Computed values

- (011̄8)-oriented HfNbC₂ surface (R3m, no. 160): r²SCAN surface energy per unit area 2.55 J m⁻²